Within DFT-r2SCAN, an O atom (bonded to 3 In and 1 Zn at 2.07 to 2.27 Å) in a-InGaZnO4 (defect-free, quenched sample 8) (remark: such values missed their lab check; a learned potential made the glass) is found to have a ¹⁷O quadrupole coupling constant (C_Q) of 4.19 MHz and a quadrupole asymmetry parameter η of 0.54.